Simulation summary

KVP2O7 in P2_1/c | r²SCAN+U | calculated band gap 1.53 eV
Ba12Au6Zn in Im-3 | r2SCAN meta-GGA | volume 42.0 Å³ per atom